Relaxed structures from a DFT study of Ir on Sn's site in Zn2SnO4 (P4122)

They can include metastable forms and reference structures, such as a clean host or a free molecule. Learned potentials proposed many of the starting structures, and made any amorphous part.

A periodic cell (IrO64Sn15Zn32, charge +2, net moment 3 μB), relaxed in HSE06 with forces of up to 0.12 eV/Å left:
112
Lattice="6.133 6.133 -8.6148 6.133 -6.133 -8.6148 -6.133 6.133 -8.6148" pbc="T T T"
Zn 4.732 6.125 -23.692
O 4.553 3.197 -21.628
O 4.559 6.055 -21.59
Zn 6.134 4.747 -21.536
O 7.728 3.204 -21.447
Zn 4.574 7.682 -20.465
O 2.932 4.536 -19.477
Sn 7.587 3.068 -19.386
O 6.208 4.551 -19.43
O 6.21 1.571 -19.301
O 9.074 1.585 -19.292
O 2.924 7.738 -19.291
O 2.98 1.588 -19.169
Zn 4.578 4.619 -18.341
O 7.694 0.072 -17.278
O 4.421 0.17 -17.261
O 1.682 2.871 -17.306
O 7.713 2.924 -17.322
O 1.577 6.206 -17.285
O 1.595 9.085 -17.324
O 10.703 0.072 -17.187
O 1.709 0.169 -17.205
Zn 6.18 1.415 -17.231
Sn 9.199 1.431 -17.233
Ir 3.064 1.458 -17.234
O 4.449 2.87 -17.157
O 4.555 6.206 -17.18
Sn 3.066 7.58 -17.232
Zn 1.554 4.621 -16.123
Zn 1.577 10.64 -16.087
O 3.153 1.589 -15.298
O -0.078 1.571 -15.164
O 6.007 1.553 -15.17
O 9.323 1.584 -15.173
O 3.208 7.738 -15.173
Sn -1.455 3.069 -15.079
Sn 4.684 3.087 -15.08
O 6.053 4.548 -15.058
Zn -1.386 6.137 -15.082
Zn 4.754 6.145 -15.077
O -0.066 7.706 -15.126
Sn -1.435 9.195 -15.08
O 9.343 -1.589 -14.983
O 3.244 -1.536 -14.99
Zn 4.772 -0.014 -15.003
O 3.199 4.536 -14.988
O -0.077 4.551 -15.034
O -0.064 10.699 -15.035
Zn 7.686 1.545 -13.998
Zn 1.486 1.551 -13.976
Zn 1.558 7.681 -14
O 4.562 -2.927 -13.015
O 4.562 -0.068 -12.961
O -1.596 3.204 -13.018
O 4.53 3.178 -13.04
O 4.569 6.048 -12.975
O -1.579 6.058 -12.965
Sn 3.072 -1.442 -12.91
Zn 6.134 -1.397 -12.91
Sn 9.202 -1.445 -12.93
O 1.578 -0.075 -12.885
O 7.696 -0.085 -12.876
Zn -0.002 4.747 -12.929
Sn 3.063 4.688 -12.92
Zn 6.131 4.736 -12.94
O 1.573 6.055 -12.875
O 7.735 -2.955 -12.809
O 1.579 3.197 -12.838
O 7.702 3.206 -12.836
Zn -1.486 7.684 -11.875
Zn 4.579 7.678 -11.852
Zn 4.567 1.555 -11.822
O 2.931 -1.584 -10.86
O 2.922 4.544 -10.867
O -3.245 4.598 -10.86
Sn 7.582 -3.048 -10.768
O 6.212 -1.586 -10.793
Zn 1.384 0.003 -10.768
Zn 7.511 0.012 -10.773
Sn 1.434 3.063 -10.77
Sn 7.558 3.066 -10.771
O 0.063 4.566 -10.815
O 6.204 4.571 -10.808
Zn 1.4 6.125 -10.773
O 6.258 -4.581 -10.68
O 0.065 1.573 -10.724
O 2.922 1.586 -10.677
O 6.203 1.574 -10.714
Zn -1.578 4.508 -9.763
Zn 4.566 -1.542 -9.68
Zn 4.563 4.564 -9.687
O 1.573 0.076 -8.672
O 1.582 2.928 -8.713
Zn 6.085 -4.718 -8.619
O 4.558 0.075 -8.563
Zn 0.005 1.381 -8.622
Sn 3.066 1.443 -8.617
Zn 6.127 1.381 -8.613
O 4.552 -3.209 -8.528
O 4.55 2.928 -8.523
O -1.595 2.952 -8.527
Zn 1.566 -1.541 -7.556
Zn 1.569 4.564 -7.548
O 3.21 1.585 -6.557
O -0.07 1.574 -6.521
Sn -1.426 3.066 -6.465
O 3.201 -1.585 -6.376
O -0.072 4.571 -6.427
Zn 1.565 1.555 -5.413
Sn 3.06 -1.442 -4.325
O 1.57 -0.068 -4.274
Zn 1.36 -0.014 -2.232

A periodic cell (IrO64Sn15Zn32, charge +1, net moment 2 μB), relaxed in HSE06:
112
Lattice="6.133 6.133 -8.6148 6.133 -6.133 -8.6148 -6.133 6.133 -8.6148" pbc="T T T"
Zn 4.737 6.127 -23.693
O 4.55 3.198 -21.63
O 4.558 6.056 -21.591
Zn 6.134 4.748 -21.539
O 7.721 3.202 -21.443
Zn 4.575 7.684 -20.465
O 2.927 4.538 -19.481
Sn 7.578 3.067 -19.382
O 6.206 4.555 -19.431
O 6.205 1.571 -19.305
O 9.067 1.585 -19.291
O 2.926 7.726 -19.292
O 2.96 1.582 -19.21
Zn 4.57 4.6 -18.329
O 1.681 0.13 -17.267
O 7.697 0.072 -17.278
O 1.68 2.895 -17.308
O 7.714 2.926 -17.321
O 1.578 6.207 -17.281
O 1.592 9.082 -17.326
O 4.442 0.14 -17.216
O 10.698 0.069 -17.186
Zn 6.149 1.393 -17.231
Sn 9.2 1.435 -17.233
Ir 3.072 1.474 -17.229
O 4.467 2.905 -17.152
O 4.554 6.209 -17.182
Sn 3.065 7.583 -17.232
Zn 1.564 4.601 -16.135
O 3.163 1.596 -15.256
O -0.075 1.569 -15.16
O 6.031 1.558 -15.16
O 9.33 1.584 -15.175
O 3.206 7.729 -15.172
Zn 4.741 -0.005 -15.052
Sn -1.446 3.066 -15.084
Sn 4.687 3.073 -15.079
Zn -1.384 6.135 -15.079
Zn 4.748 6.139 -15.078
O -0.069 7.705 -15.128
Sn -1.433 9.198 -15.08
O 3.223 -1.561 -14.984
O 9.339 -1.591 -14.984
O 3.204 4.544 -14.982
O -0.073 4.554 -15.036
O 6.053 4.552 -15.045
O -0.066 10.698 -15.038
Zn 7.68 1.547 -14.006
Zn 1.523 1.552 -14.003
Zn 1.556 7.685 -14
O 4.556 -2.927 -13.014
O 4.556 -0.068 -12.974
O -1.589 3.201 -13.024
O 4.535 3.185 -13.031
O -1.577 6.06 -12.966
O 4.564 6.053 -12.971
Sn 3.068 -1.442 -12.915
Zn 6.131 -1.387 -12.919
Sn 9.2 -1.445 -12.929
O 1.576 -0.073 -12.883
O 7.7 -0.082 -12.878
Zn -0.003 4.748 -12.926
Sn 3.064 4.689 -12.92
Zn 6.134 4.748 -12.928
O 1.572 6.057 -12.873
O 7.73 -2.949 -12.819
O 1.58 3.199 -12.835
O 7.708 3.203 -12.837
Zn 4.571 1.552 -11.833
Zn -1.53 7.686 -11.844
O 2.93 -1.585 -10.861
O 2.925 4.544 -10.865
O -3.221 4.562 -10.87
Sn 7.579 -3.066 -10.771
O 6.215 -1.585 -10.801
Zn 1.383 0.003 -10.771
Zn 7.517 0.003 -10.771
Sn 1.433 3.065 -10.77
Sn 7.565 3.063 -10.773
O 0.064 4.566 -10.811
O 6.21 4.568 -10.812
Zn 1.394 6.129 -10.772
O 6.229 -4.57 -10.69
O 0.067 1.573 -10.722
O 2.924 1.586 -10.677
O 6.204 1.57 -10.718
Zn 4.573 -1.549 -9.686
Zn -1.578 4.56 -9.726
Zn 4.572 4.567 -9.692
O 1.573 0.075 -8.669
O 1.583 2.928 -8.712
Zn 6.12 -4.751 -8.619
O 4.559 0.074 -8.566
Zn 0.001 1.383 -8.62
Sn 3.066 1.441 -8.618
Zn 6.131 1.382 -8.615
O 4.554 -3.209 -8.529
O -1.593 2.95 -8.524
O 4.549 2.927 -8.523
Zn 1.56 -1.547 -7.549
Zn -4.558 4.571 -7.517
Zn 1.56 4.569 -7.544
O 3.208 1.585 -6.558
O -0.072 1.573 -6.517
Sn -1.433 3.066 -6.463
O 3.203 -1.585 -6.375
O -0.079 4.571 -6.426
Zn 1.561 1.55 -5.401
Sn 3.064 -1.444 -4.321
O 1.576 -0.069 -4.259
Zn -1.549 1.55 -3.229
Zn 1.392 -0.007 -2.177

A periodic cell (IrO64Sn15Zn32, net moment 1 μB), relaxed in HSE06 with forces of up to 0.30 eV/Å left:
112
Lattice="6.133 6.133 -8.6148 6.133 -6.133 -8.6148 -6.133 6.133 -8.6148" pbc="T T T"
Zn 4.75 6.131 -23.698
O 4.551 3.194 -21.634
O 4.563 6.057 -21.596
Zn 6.136 4.746 -21.543
O 7.714 3.196 -21.442
Zn 4.578 7.684 -20.466
O 2.933 4.545 -19.49
Sn 7.573 3.064 -19.383
O 6.205 4.557 -19.432
O 2.914 1.549 -19.271
O 6.199 1.572 -19.318
O 9.06 1.581 -19.293
O 2.93 7.716 -19.294
Zn 4.567 4.579 -18.317
O 1.65 0.123 -17.292
O 7.702 0.07 -17.282
O 1.646 2.92 -17.323
O 7.715 2.928 -17.325
O 1.579 6.209 -17.282
O 1.59 9.08 -17.328
O 4.484 0.124 -17.177
O 10.698 0.071 -17.187
Zn 0.015 1.378 -17.239
Zn 6.12 1.377 -17.23
Sn 9.199 1.439 -17.235
Ir 3.066 1.503 -17.238
O 4.556 6.208 -17.188
Sn 3.068 7.587 -17.233
O 4.488 2.92 -17.144
Zn 1.567 4.58 -16.152
Zn 7.683 4.577 -16.157
O 3.22 1.549 -15.201
O -0.065 1.572 -15.151
O 9.341 1.581 -15.178
O 3.204 7.715 -15.174
Zn 4.714 0.005 -15.085
O 6.064 1.569 -15.148
Sn -1.438 3.065 -15.085
Sn 4.679 3.051 -15.079
Zn -1.384 6.132 -15.08
Zn 4.743 6.127 -15.083
O -0.069 7.703 -15.132
Sn -1.435 9.197 -15.083
O 3.201 -1.594 -14.978
O 9.339 -1.591 -14.99
O 3.2 4.546 -14.98
O 6.047 4.549 -15.04
O -0.07 4.558 -15.037
O -0.067 10.695 -15.042
Zn 1.571 1.546 -14.03
Zn 7.685 1.549 -14.011
Zn 1.556 7.684 -14.002
O 4.551 -2.936 -13.017
O 4.559 -0.08 -12.969
O -1.58 3.196 -13.026
O 4.544 3.191 -13.019
O -1.574 6.057 -12.974
O 4.559 6.054 -12.973
Sn 3.065 -1.45 -12.92
Zn 6.134 -1.384 -12.927
Sn 9.204 -1.447 -12.933
O 1.576 -0.075 -12.881
O 7.709 -0.079 -12.881
Zn -0.002 4.746 -12.926
Sn 3.065 4.685 -12.924
Zn 6.133 4.748 -12.927
O 1.572 6.056 -12.872
O 7.725 -2.941 -12.834
O 1.583 3.194 -12.835
O 7.716 3.197 -12.838
Zn 4.577 1.548 -11.844
Zn -1.568 7.679 -11.825
Zn 4.583 7.682 -11.844
O 2.93 -1.588 -10.862
O -3.2 4.539 -10.877
O 2.928 4.543 -10.865
Sn 7.587 -3.084 -10.773
O 6.221 -1.584 -10.815
Zn 1.385 -0.001 -10.774
Zn 7.525 -0.006 -10.772
Sn 1.436 3.064 -10.772
Sn 7.575 3.065 -10.775
O 0.068 4.563 -10.813
O 6.217 4.567 -10.818
Zn 1.385 6.131 -10.771
O 6.203 -4.564 -10.706
O 0.071 1.57 -10.723
O 2.927 1.583 -10.678
O 6.21 1.57 -10.722
Zn 4.584 -1.557 -9.698
Zn -1.574 4.612 -9.694
Zn 4.582 4.575 -9.699
O 1.574 0.073 -8.667
O 1.584 2.928 -8.712
O 4.561 0.072 -8.572
Zn -0.001 1.383 -8.62
Sn 3.068 1.442 -8.619
Zn 6.135 1.383 -8.62
O 4.553 -3.205 -8.529
O -1.587 2.948 -8.527
O 4.551 2.929 -8.528
Zn -4.558 4.611 -7.546
Zn 1.552 4.575 -7.541
O 3.207 1.582 -6.561
O -0.075 1.57 -6.518
Sn -1.442 3.064 -6.465
O 3.204 -1.588 -6.378
O -0.083 4.567 -6.422
Zn 1.557 1.548 -5.395
Sn 3.069 -1.45 -4.32
O 1.576 -0.08 -4.271
Zn 1.42 0.005 -2.154

A periodic cell (IrO64Sn15Zn32, charge -1), relaxed in HSE06 with forces of up to 0.18 eV/Å left:
112
Lattice="6.133 6.133 -8.6148 6.133 -6.133 -8.6148 -6.133 6.133 -8.6148" pbc="T T T"
Zn 4.753 6.134 -23.699
O 4.549 3.197 -21.632
O 4.559 6.057 -21.591
Sn 3.067 4.684 -21.536
Zn 6.136 4.752 -21.543
O 7.717 3.201 -21.444
Zn 4.578 7.687 -20.465
O 2.936 4.552 -19.48
O 6.209 1.574 -19.351
Sn 7.57 3.068 -19.383
O 6.207 4.564 -19.437
O 2.904 1.559 -19.29
O 9.06 1.587 -19.293
O 2.93 7.713 -19.293
Zn 4.572 4.555 -18.295
O 1.587 0.086 -17.305
O 7.704 0.08 -17.285
O 1.559 2.937 -17.323
O 7.723 2.939 -17.328
O 1.574 6.211 -17.279
O 1.585 9.066 -17.327
O 4.544 0.087 -17.16
O 10.694 0.08 -17.18
Zn 0.057 1.382 -17.216
Zn 6.075 1.382 -17.249
Sn 9.199 1.446 -17.232
Ir 3.064 1.506 -17.236
O 4.558 6.21 -17.185
Sn 3.066 7.58 -17.232
O 4.571 2.936 -17.14
Zn 1.559 4.557 -16.169
Zn 7.676 4.575 -16.151
O 3.228 1.56 -15.178
O 9.338 1.587 -15.172
O 3.202 7.713 -15.171
Zn 4.704 0.009 -15.121
O -0.077 1.574 -15.113
O 6.072 1.57 -15.122
Sn 4.68 3.046 -15.095
Sn -1.438 3.067 -15.082
Zn -1.388 6.134 -15.075
Zn 4.741 6.122 -15.083
O -0.074 7.705 -15.129
Sn -1.437 9.202 -15.078
O 9.334 -1.587 -14.985
O -0.076 4.565 -15.028
O 3.195 4.552 -14.984
O 6.052 4.556 -15.024
O -0.07 10.693 -15.034
Zn 1.59 1.549 -14.045
Zn 7.68 1.55 -14.008
Zn 1.555 7.686 -13.999
O 4.543 -2.937 -13.018
O 4.559 -0.079 -12.97
O -1.586 3.201 -13.021
O 4.543 3.2 -13.019
O -1.578 6.061 -12.972
O 4.551 6.058 -12.975
Sn 3.067 -1.444 -12.926
Zn 6.134 -1.38 -12.928
O 1.577 -0.072 -12.879
O 7.714 -0.075 -12.875
Sn 3.065 4.684 -12.929
Zn -0.004 4.751 -12.922
Zn 6.13 4.752 -12.922
O 1.573 6.057 -12.873
O 7.721 -2.933 -12.83
O 1.583 3.197 -12.833
O 7.721 3.196 -12.832
Zn 4.58 1.552 -11.857
Zn -1.59 7.682 -11.807
O 2.931 -1.584 -10.865
O -3.193 4.527 -10.873
O 2.931 4.546 -10.865
Sn 7.585 -3.088 -10.754
O 6.214 -1.577 -10.827
Zn 1.387 0.001 -10.775
Zn 7.524 -0.011 -10.767
Sn 1.436 3.07 -10.773
Sn 7.574 3.066 -10.773
O 0.069 4.56 -10.816
O 6.21 4.557 -10.826
Zn 1.379 6.134 -10.766
O 6.193 -4.563 -10.729
O 0.074 1.573 -10.722
O 2.929 1.587 -10.676
O 6.207 1.569 -10.723
Zn 4.59 -1.558 -9.699
Zn -1.575 4.633 -9.668
Zn 4.588 4.592 -9.696
O 1.574 0.077 -8.665
O 1.586 2.935 -8.711
O 4.559 0.076 -8.57
Zn -0.004 1.385 -8.617
Sn 3.066 1.446 -8.617
Zn 6.136 1.385 -8.618
O 4.541 -3.194 -8.522
O -1.586 2.933 -8.523
O 4.547 2.935 -8.525
Zn -4.56 4.633 -7.567
Zn 1.544 4.592 -7.539
O 3.203 1.587 -6.558
O -0.075 1.57 -6.512
Sn -1.442 3.066 -6.462
O 3.201 -1.584 -6.37
O -2.941 4.527 -6.363
O -0.078 4.558 -6.41
Zn 1.552 1.552 -5.377
Sn 3.064 -1.444 -4.309
O 1.573 -0.08 -4.265
Zn -1.549 1.551 -3.228
Zn 1.428 0.01 -2.114

A periodic cell (IrO64Sn15Zn32, charge +2, net moment 3 μB), relaxed in DD-RSH-CAM with forces of up to 0.21 eV/Å left:
112
Lattice="6.133 6.133 -8.6148 6.133 -6.133 -8.6148 -6.133 6.133 -8.6148" pbc="T T T"
Zn 4.724 6.127 -23.693
O 4.543 3.197 -21.639
O 4.552 6.038 -21.589
Zn 6.132 4.735 -21.534
O 7.733 3.201 -21.436
Zn 4.58 7.674 -20.466
O 2.931 4.531 -19.487
Sn 7.599 3.067 -19.388
O 6.227 4.545 -19.43
O 6.227 1.579 -19.308
O 9.074 1.59 -19.279
O 2.927 7.743 -19.279
O 2.968 1.592 -19.164
Zn 4.582 4.631 -18.352
O 7.699 0.093 -17.277
O 4.399 0.194 -17.283
O 1.693 2.861 -17.314
O 7.719 2.928 -17.334
O 1.582 6.223 -17.281
O 1.6 9.082 -17.333
O 10.699 0.092 -17.188
O 1.734 0.195 -17.182
Zn 6.188 1.444 -17.229
Sn 9.199 1.446 -17.232
Ir 3.068 1.459 -17.23
O 4.441 2.863 -17.153
O 4.55 6.223 -17.184
Sn 3.066 7.589 -17.232
Zn 1.55 4.63 -16.114
Zn 1.57 10.604 -16.058
O 3.163 1.592 -15.298
O -0.096 1.579 -15.157
O 5.992 1.562 -15.171
O 9.324 1.59 -15.186
O 3.205 7.743 -15.185
Sn -1.467 3.067 -15.077
Sn 4.67 3.082 -15.08
O 6.031 4.54 -15.065
Zn -1.398 6.136 -15.084
Zn 4.743 6.145 -15.078
O -0.084 7.713 -15.124
Sn -1.449 9.193 -15.081
O 9.342 -1.595 -14.973
O 3.238 -1.547 -14.973
Zn 4.763 -0.001 -14.969
O -0.095 4.545 -15.035
O 3.201 4.531 -14.978
O -0.085 10.688 -15.032
Zn 1.477 1.545 -13.971
Zn 7.682 1.54 -13.999
Zn 1.552 7.674 -13.999
O 4.557 -2.928 -13.025
O -1.601 3.201 -13.029
O 4.524 3.178 -13.049
O -1.585 6.041 -12.967
O 4.564 6.031 -12.974
Sn 3.07 -1.457 -12.908
Sn 9.201 -1.453 -12.932
Zn 6.135 -1.415 -12.904
O 1.584 -0.093 -12.883
O 4.556 -0.089 -12.945
O 7.7 -0.102 -12.876
Zn -0.001 4.735 -12.932
Sn 3.065 4.68 -12.919
Zn 6.13 4.718 -12.947
O 1.58 6.038 -12.876
O 7.741 -2.954 -12.802
O 1.588 3.198 -12.825
O 7.708 3.206 -12.825
Zn -1.48 7.678 -11.877
Zn 4.584 7.673 -11.85
Zn 4.575 1.552 -11.817
O 2.931 -1.591 -10.869
O 2.923 4.538 -10.877
O -3.239 4.586 -10.878
Sn 7.593 -3.049 -10.772
O 6.232 -1.591 -10.785
Zn 1.397 0.004 -10.765
Zn 7.521 0.012 -10.772
Sn 1.448 3.059 -10.768
Sn 7.575 3.07 -10.77
O 0.085 4.555 -10.818
O 6.229 4.573 -10.805
Zn 1.408 6.127 -10.772
O 6.273 -4.57 -10.679
O 0.083 1.579 -10.726
O 2.925 1.592 -10.666
O 6.223 1.585 -10.713
Zn -1.571 4.471 -9.792
Zn 4.572 -1.534 -9.68
Zn 4.572 4.574 -9.689
O 1.58 0.093 -8.67
O 1.589 2.932 -8.721
Zn 6.076 -4.689 -8.621
O 4.551 0.094 -8.565
Zn 0.007 1.393 -8.623
Zn 6.125 1.393 -8.612
Sn 3.066 1.456 -8.618
O 4.546 -3.204 -8.516
O -1.601 2.949 -8.517
O 4.543 2.932 -8.514
Zn 1.559 -1.535 -7.555
Zn 1.559 4.575 -7.547
O 3.207 1.592 -6.57
O -0.091 1.586 -6.522
Sn -1.444 3.07 -6.465
O 3.201 -1.591 -6.367
O -0.097 4.573 -6.43
Zn 1.557 1.552 -5.418
Sn 3.063 -1.457 -4.329
O 1.576 -0.089 -4.29
Zn 1.369 -0.001 -2.267

A periodic cell (IrO64Sn15Zn32, charge +1, net moment 2 μB), relaxed in DD-RSH-CAM with forces of up to 0.29 eV/Å left:
112
Lattice="6.133 6.133 -8.6148 6.133 -6.133 -8.6148 -6.133 6.133 -8.6148" pbc="T T T"
Zn 4.726 6.124 -23.693
O 4.541 3.196 -21.642
O 4.551 6.037 -21.59
Zn 6.133 4.736 -21.541
O 7.731 3.205 -21.436
Zn 4.58 7.675 -20.466
O 2.932 4.519 -19.492
Sn 7.588 3.07 -19.387
O 6.224 4.552 -19.433
O 6.218 1.585 -19.31
O 9.063 1.594 -19.281
O 2.926 7.724 -19.28
O 2.932 1.563 -19.222
Zn 4.58 4.606 -18.328
O 1.662 0.142 -17.286
O 7.692 0.101 -17.276
O 4.408 0.182 -17.263
O 1.709 2.879 -17.313
O 7.724 2.933 -17.333
O 1.583 6.221 -17.276
O 1.601 9.078 -17.339
O 10.686 0.08 -17.186
Sn 9.201 1.443 -17.235
Ir 3.083 1.481 -17.233
Zn 6.165 1.452 -17.226
O 4.55 6.226 -17.182
Sn 3.064 7.586 -17.23
O 4.485 2.907 -17.134
Zn 1.561 4.616 -16.122
O 3.173 1.602 -15.262
O 6.007 1.564 -15.155
O 9.327 1.591 -15.187
O 3.206 7.744 -15.183
O -0.094 1.572 -15.15
Sn -1.454 3.062 -15.084
Sn 4.671 3.079 -15.077
Zn -1.397 6.133 -15.081
Zn 4.739 6.145 -15.074
O -0.088 7.709 -15.127
Sn -1.443 9.197 -15.081
O 3.228 -1.553 -14.976
O 9.338 -1.599 -14.975
Zn 4.741 0.006 -15.005
O -0.09 4.545 -15.038
O 3.203 4.548 -14.968
O 6.036 4.548 -15.042
O -0.082 10.69 -15.038
Zn 1.514 1.546 -14.001
Zn 7.677 1.537 -14.004
Zn 1.548 7.682 -14.002
O 4.55 -2.92 -13.028
O 4.553 -0.086 -12.954
O -1.596 3.198 -13.036
O 4.525 3.189 -13.039
O -1.584 6.037 -12.967
O 4.557 6.041 -12.968
Sn 9.2 -1.455 -12.93
Sn 3.067 -1.449 -12.916
Zn 6.132 -1.408 -12.909
O 1.582 -0.088 -12.882
O 7.704 -0.104 -12.877
Zn -0.002 4.735 -12.931
Sn 3.064 4.689 -12.917
Zn 6.135 4.739 -12.922
O 1.575 6.044 -12.872
O 7.734 -2.949 -12.813
O 1.591 3.203 -12.824
O 7.713 3.198 -12.829
Zn 4.578 1.553 -11.826
Zn -1.531 7.675 -11.846
O 2.932 -1.593 -10.873
O -3.207 4.527 -10.887
O 2.923 4.54 -10.874
Sn 7.593 -3.076 -10.774
O 6.24 -1.596 -10.791
Zn 1.394 0.004 -10.769
Zn 7.529 -0.004 -10.766
Sn 1.447 3.066 -10.771
Sn 7.574 3.059 -10.777
O 0.085 4.558 -10.814
O 6.231 4.559 -10.812
Zn 1.396 6.135 -10.77
O 6.234 -4.553 -10.691
O 0.085 1.583 -10.723
O 2.925 1.595 -10.664
O 6.222 1.573 -10.717
Zn -1.571 4.512 -9.763
Zn 4.583 -1.548 -9.684
Zn 4.582 4.572 -9.695
O 1.578 0.093 -8.667
O 1.591 2.931 -8.722
Zn 6.124 -4.758 -8.617
O 4.552 0.09 -8.568
Zn 0.002 1.394 -8.619
Zn 6.131 1.394 -8.614
Sn 3.066 1.451 -8.616
O 4.547 -3.213 -8.517
O -1.601 2.947 -8.517
O 4.541 2.927 -8.514
Zn 1.553 -1.537 -7.545
Zn -4.566 4.594 -7.53
Zn 1.554 4.582 -7.547
O 3.207 1.592 -6.568
O -0.091 1.587 -6.516
Sn -1.444 3.075 -6.466
O 3.204 -1.595 -6.365
O -0.101 4.576 -6.435
Zn 1.554 1.54 -5.399
Sn 3.061 -1.456 -4.323
O 1.582 -0.089 -4.258
Zn -1.544 1.549 -3.228
Zn 1.412 -0.004 -2.158

A periodic cell (IrO64Sn15Zn32, net moment 1 μB), relaxed in DD-RSH-CAM with forces of up to 0.15 eV/Å left:
112
Lattice="6.133 6.133 -8.6148 6.133 -6.133 -8.6148 -6.133 6.133 -8.6148" pbc="T T T"
Zn 4.738 6.131 -23.698
O 4.543 3.197 -21.646
O 4.556 6.039 -21.594
Zn 6.136 4.735 -21.543
O 7.725 3.198 -21.432
Zn 4.585 7.679 -20.467
O 2.935 4.536 -19.499
Sn 7.58 3.064 -19.383
O 6.222 4.551 -19.431
O 2.915 1.561 -19.266
O 6.218 1.577 -19.324
O 9.061 1.59 -19.282
O 2.93 7.725 -19.284
Zn 4.573 4.585 -18.317
O 1.649 0.137 -17.292
O 7.708 0.089 -17.281
O 1.65 2.919 -17.335
O 7.725 2.927 -17.336
O 1.584 6.225 -17.281
O 1.599 9.077 -17.34
O 4.485 0.138 -17.177
O 10.692 0.089 -17.188
Zn 0.014 1.39 -17.238
Zn 6.121 1.39 -17.231
Sn 9.2 1.446 -17.235
Ir 3.066 1.499 -17.238
O 4.55 6.225 -17.189
Sn 3.067 7.591 -17.235
O 4.483 2.918 -17.133
Zn 1.561 4.586 -16.152
Zn 7.677 4.582 -16.158
O 3.22 1.561 -15.206
O 9.34 1.59 -15.187
O 3.205 7.725 -15.185
Zn 4.702 0.007 -15.086
O -0.084 1.577 -15.145
O 6.045 1.576 -15.145
Sn -1.446 3.064 -15.086
Sn 4.671 3.052 -15.08
Zn -1.395 6.132 -15.081
Zn 4.732 6.127 -15.083
O -0.088 7.71 -15.131
Sn -1.444 9.199 -15.082
O 3.201 -1.601 -14.968
O 9.338 -1.598 -14.978
O 3.199 4.536 -14.97
O 6.03 4.542 -15.042
O -0.088 4.551 -15.038
O -0.083 10.689 -15.042
Zn 1.562 1.54 -14.027
Zn 7.677 1.543 -14.01
Zn 1.549 7.679 -14.002
O 4.543 -2.935 -13.028
O 4.553 -0.096 -12.967
O -1.591 3.198 -13.037
O 4.535 3.193 -13.031
O -1.58 6.039 -12.974
O 4.553 6.037 -12.973
Sn 3.068 -1.456 -12.92
Sn 9.202 -1.455 -12.931
Zn 6.133 -1.395 -12.927
O 1.582 -0.094 -12.881
O 7.714 -0.096 -12.882
Zn -0.001 4.735 -12.926
Sn 3.065 4.678 -12.923
Zn 6.134 4.737 -12.927
O 1.578 6.039 -12.875
O 7.732 -2.94 -12.823
O 1.592 3.197 -12.823
O 7.724 3.198 -12.826
Zn 4.583 1.543 -11.845
Zn -1.56 7.673 -11.829
O 2.93 -1.598 -10.874
O -3.199 4.532 -10.886
O 2.929 4.535 -10.876
Sn 7.597 -3.082 -10.774
O 6.238 -1.591 -10.813
Zn 1.397 -0.001 -10.773
Zn 7.535 -0.006 -10.772
Sn 1.445 3.066 -10.773
Sn 7.583 3.065 -10.775
O 0.085 4.556 -10.812
O 6.235 4.561 -10.816
Zn 1.396 6.131 -10.772
O 6.222 -4.557 -10.71
O 0.089 1.577 -10.723
O 2.927 1.592 -10.667
O 6.227 1.576 -10.723
Zn 4.59 -1.551 -9.697
Zn -1.569 4.613 -9.696
Zn 4.589 4.582 -9.698
O 1.58 0.09 -8.666
O 1.593 2.928 -8.724
O 4.555 0.09 -8.574
Zn -0.001 1.395 -8.619
Sn 3.067 1.449 -8.62
Zn 6.135 1.394 -8.62
O 4.543 -3.206 -8.518
O -1.597 2.944 -8.515
O 4.542 2.928 -8.516
Zn -4.563 4.612 -7.544
Zn 1.545 4.582 -7.541
O 3.207 1.592 -6.572
O -0.092 1.577 -6.516
Sn -1.448 3.065 -6.465
O 3.204 -1.598 -6.366
O -0.1 4.561 -6.423
Zn 1.551 1.543 -5.395
Sn 3.067 -1.456 -4.319
O 1.581 -0.096 -4.272
Zn -1.543 1.543 -3.23
Zn 1.432 0.006 -2.153
